First-principles data

Crystal & Case & Functional & Nearest-neighbour distance dNN of Li (neighbour: C), charge +2 [Å] & off-centre displacement of the Li atom at charge +2 [Å] \\
\hline
beta-SiC & Li atom occupying a C lattice site (LiC) & r2SCAN & 1.95 & 1.69 \\